## film of P-3m1 MgBr<sub>2</sub>(0001) on P-4m2 InGaSb<sub>2</sub>(100) [zincblende (110)]
r²SCAN+rVV10 with HSE06 band edges results
VBM of the film relative to the substrate: -3.47 eV
CBM of the film relative to the substrate: 1.88 eV

## Pd3Ta on amorphous HfO2
r²SCAN with HSE06 band edges results
remark: a learned potential made the glass; doubtful
Schottky barrier Φ<sub>p</sub>: 3.44 eV